Simulation summary

According to RPBE on rescaled r²SCAN geometries, B trapped at a vacancy in Cu [Fm-3m] (B next to 12 Cu) (remark: not checked against measurements) has an Eb of interstitial B to the vacancy (no ZPE, Eb > 0 for attraction) of 0.58 eV and an energy released when the vacancy captures an interstitial B atom (positive if exothermic, with r²SCAN zero-point correction) of 0.67 eV.
At the r2SCAN meta-GGA level, an In atom (with a share of the trapped electrons; neighbours O at 2.08, 2.10 and 2.20 Å; nearest metal Zn at 2.64 Å; 3.13 Å from the defect) at interstitial H (charge -1; as a hydroxyl; nearest metals Ga at 2.4 Å, Ga at 2.5 Å, In at 2.6 Å, Zn at 3.0 Å and In at 3.1 Å) in amorphous In-Ga-Zn oxide (In:Ga:Zn = 5:1:3) (remark: a learned potential made the glass; it may ionize in a larger cell; metals trap two of the electrons, and in HSE06 such forms are almost never as stable as charge +1; includes a lasting rearrangement of the glass) shows a Δns in the atomic sphere relative to the same atom without the defect of 0.14.
At the r²SCAN+SOC level, orthorhombic YIrSi [Pnma, No. 62] (r2SCAN cell and atomic positions, with c > a > b) shows a G/A (ballistic) across (001) of 0.219 ×10¹⁵ S/m², a G/A (ballistic) across (100) of 0.203 ×10¹⁵ S/m², a G/A (ballistic) across (010) of 0.284 ×10¹⁵ S/m², a G/A (ballistic) across (110) of 0.270 ×10¹⁵ S/m², a G/A (ballistic) across (101) of 0.214 ×10¹⁵ S/m² and a G/A (ballistic) across (011) of 0.289 ×10¹⁵ S/m².
At the TASK on r²SCAN geometries level, 3C-SiC (F-43m) with Sb on 0.926% of the C sites (4.5×10²⁰ cm⁻³) (periodic array of neutral dopants, at the undoped r2SCAN lattice, no spin-orbit coupling) (remark: not checked against measurements) shows an Ω_cell × rms electron–dopant matrix element Mkk′ for k and k′ 1.44 Å⁻¹ apart at 0.00 eV from the band edge of 160 eV Å³.
At the DFT (PBEsol) level, Nd-doped, O-deficient anatase TiO2 (2 Nd_Ti + 1 V_O in 16 f.u.) (most stable of the configurations tested, unstressed) (remark: the same calculation in r2SCAN+rVV10 missed its lab check; the rutile cell is partly reconstructed; the rutile cell can't hold a distortion that may lower it; these methods wrongly put other TiO2 phases below rutile) shows an E_rel (rutile reference) of -56.2 meV per formula unit.
At the DFT (PBEsol) level, P42/nmc-phase Hf0.5Zr0.5O2 whose cation sites are 9.38% Cd and whose O sites are 4.69% vacant, the vacancies compensating the dopant (fully relaxed Zr15Hf14Cd3O61 supercell, one special quasi-random structure) (remark: not checked against measurements; the tetragonal cell is distorted, and is tetragonal only on average; the cell is held, and may deform if free) shows a mean optical dielectric constant of 5.28.
According to LAK on r²SCAN geometries, heavily doped Si (Fd-3m) with Sb substituting for 0.463% of the host atoms (2.3×10²⁰ cm⁻³) (periodic charge-neutral doping, pristine r2SCAN lattice constants, SOC not included) (remark: not checked against measurements) has an EF − E_CBM of 0.114 eV.
According to LAK on r²SCAN geometries, a Zn atom (bonded to 4 O at 1.86 to 2.15 Å) in amorphous indium gallium zinc oxide with an atomic ratio of In:Ga:Zn = 2:2:1 (defect-free, melt-quenched sample 8) (remark: such values missed their lab check; a learned potential made the glass) has a C_Q (e²qQ/h) of ⁶⁷Zn of 31.4 MHz.